With r2SCAN meta-GGA, we obtain for NdIr3B2 [P6/mmm] (remark: metallic, and in good metals electrons carry most of the heat) a B/G of 2.38, a longitudinal sound velocity of 5.10 km s⁻¹, a transverse sound velocity of 2.65 km s⁻¹, a v$_{m}$ of 2.96 km s⁻¹, a Θ$_{D}$ of 369 K and a theoretical minimum κ$_{L}$ of 1.0 W m-1 K-1.
With r2SCAN meta-GGA, we obtain for Ca$_{2}$MgNi$_{2}$ [Immm, No. 71] (remark: metallic, and in good metals electrons carry most of the heat) a B/G of 1.93, a longitudinal sound velocity of 4.94 km s⁻¹, a transverse sound velocity of 2.73 km s⁻¹, a v$_{m}$ of 3.05 km s⁻¹, a Θ$_{D}$ of 329 K and a theoretical minimum κ$_{L}$ of 0.76 W m-1 K-1.
With r2SCAN+rVV10, we obtain for Sn$_{2}$SeS [Pmn2$_{1}$, No. 31] a B/G of 1.49, a longitudinal sound velocity of 3.26 km s⁻¹, a transverse sound velocity of 1.94 km s⁻¹, a v$_{m}$ of 2.15 km s⁻¹, a Θ$_{D}$ of 216 K and a theoretical minimum κ$_{L}$ of 0.45 W m-1 K-1.
With r2SCAN meta-GGA, we obtain for LaYRh$_{2}$ [Amm2, No. 38] (remark: metallic, and in good metals electrons carry most of the heat) a B/G of 3.71, a longitudinal sound velocity of 3.91 km s⁻¹, a transverse sound velocity of 1.74 km s⁻¹, a v$_{m}$ of 1.96 km s⁻¹, a Θ$_{D}$ of 208 K and a theoretical minimum κ$_{L}$ of 0.52 W m-1 K-1.
Calculations on Pt$_{9}$ZnIn$_{2}$ [P4/mmm, No. 123] with r2SCAN meta-GGA (remark: metallic, and in good metals electrons carry most of the heat) yield a B/G of 3.22, a longitudinal sound velocity of 4.19 km s⁻¹, a transverse sound velocity of 1.97 km s⁻¹, a v$_{m}$ of 2.21 km s⁻¹, a Θ$_{D}$ of 263 K and a theoretical minimum κ$_{L}$ of 0.72 W m-1 K-1.
Calculations on gallium phosphide [P4$_{2}$/mnm, No. 136] with r2SCAN meta-GGA yield a B/G of 1.96, a longitudinal sound velocity of 5.84 km s⁻¹, a transverse sound velocity of 3.22 km s⁻¹, a v$_{m}$ of 3.59 km s⁻¹, a Θ$_{D}$ of 385 K and a theoretical minimum κ$_{L}$ of 0.89 W m-1 K-1. In experiments on GaP (F-43m), the longitudinal speed of sound is 6.32 km/s (298 K) and the transverse speed of sound is 3.75 km/s. In experiments on GaP (cubic, F-43m), the Debye temperature is 445 K (300 K).
With r2SCAN+U, we obtain for potassium ferrate [Pnma, No. 62] a B/G of 2.04, a longitudinal sound velocity of 4.24 km s⁻¹, a transverse sound velocity of 2.31 km s⁻¹, a v$_{m}$ of 2.58 km s⁻¹, a Θ$_{D}$ of 303 K and a theoretical minimum κ$_{L}$ of 0.77 W m-1 K-1.
With r2SCAN+U, we obtain for Cu3Ni(OH)6Cl2 [R-3m] a B/G of 2.98, a longitudinal sound velocity of 5.43 km s⁻¹, a transverse sound velocity of 2.62 km s⁻¹, a v$_{m}$ of 2.94 km s⁻¹, a Θ$_{D}$ of 401 K and a theoretical minimum κ$_{L}$ of 1.2 W m-1 K-1.